Calculated properties

Cc Cu2SiS3(010) on F-43m InAs(110); r²SCAN+rVV10; W_sep: 0.564 J m⁻²; minimum atom–atom distance between film and substrate: 2.35 Å; dipole-induced potential shift at the interface: 0.570 eV
YF3(111)/Ti(0001) interface; r²SCAN+rVV10 (remark: this method failed a lab check: a work of adhesion's change between two substrates); W_sep: 1.28 J m⁻²; adhesion work (no more than twice the surface energy of the metal): 1.28 J m⁻²; equilibrium contact angle: 118 deg
Pm-3m ScAl3(111) on Pm-3m TiTc(111); r²SCAN+rVV10; W_sep: 3.81 J m⁻²; minimum atom–atom distance between film and substrate: 2.42 Å; ΔΦ (ScAl3 relative to TiTc): 0.0810 eV
Fd-3m LiZn(100) on P63/mmc MgMoN2(10-14), fit 2; r²SCAN+rVV10; minimum atom–atom distance between film and substrate: 1.93 Å; dipole-induced potential shift at the interface: -0.418 eV
trigonal BaMg2As2(0001)/tetragonal Nd2O2Te(103) heterostructure; r²SCAN+rVV10 with HSE06 band edges (remark: 4f levels left out); ΔEv (BaMg2As2 relative to Nd2O2Te): 0.318 eV; ΔEc (BaMg2As2 relative to Nd2O2Te): -0.281 eV
PtS2 on Mo0.75W0.25Te2; r²SCAN+rVV10 with HSE06 band edges (remark: this method failed a lab check: barrier for holes); ΔEv (Mo0.75W0.25Te2 relative to PtS2): 1.79 eV
Pm-3m YB6(111) on P63/mmc Na3P(10-10); r²SCAN+rVV10 (remark: this method failed a lab check: work of separation); W_sep: 0.863 J m⁻²
Pn-3m SiC2N4(110) on P-4m2 Si3Ge(112) [diamond structure (110)]; r²SCAN+rVV10 with HSE06 band edges; ΔEv (SiC2N4 relative to Si3Ge): -1.96 eV; ΔEc (SiC2N4 relative to Si3Ge): 2.78 eV
SrSc2Te4 [Pnma]; DFT-r2SCAN; crystallographic density Dx: 5.24 g/cm^3; decomposition energy ΔEd (compound minus competing phases): 0 meV per atom; cohesive energy per atom: 4.32 eV atom⁻¹
film of cubic YP(100) on cubic SiGe(110); r²SCAN+rVV10; minimum atom–atom distance between film and substrate: 2.35 Å; dipole-induced potential shift at the interface: -0.882 eV
Mo/ZnS(110) metal-semiconductor junction; DFT-r2SCAN; γ_int: 1.21 J m⁻²
film of MoSi2-type OsAl2(001) on tetragonal SnO2(100); r²SCAN+rVV10; W_sep: 3.37 J m⁻²; minimum atom–atom distance between film and substrate: 1.79 Å; dipole-induced potential shift at the interface: -2.37 eV
cubic PbTe(111)/β-PbF2(111) heterostructure, lattice match 3; r²SCAN+rVV10 with HSE06 band edges; ΔEv (PbTe relative to PbF2): 3.29 eV; ΔEc (PbTe relative to PbF2): -1.75 eV
tetragonal Ga2AsP(112) [zincblende (110)]/orthorhombic Cs2S3(010) heterostructure, lattice match 2; r²SCAN+rVV10 with HSE06 band edges; ΔEv (Ga2AsP relative to Cs2S3): -0.537 eV; ΔEc (Ga2AsP relative to Cs2S3): -1.19 eV
tetragonal MgF2(110)/tetragonal SnO2(100) heterostructure; r²SCAN+rVV10 with HSE06 band edges; ΔEv (MgF2 relative to SnO2): -1.87 eV; ΔEc (MgF2 relative to SnO2): 4.90 eV
P-3m1 ZrTe2(0001) on Fm-3m CoSi2(111); r²SCAN+rVV10; W_sep: 0.516 J m⁻²; minimum atom–atom distance between film and substrate: 2.70 Å; ΔΦ (ZrTe2 relative to CoSi2): -0.254 eV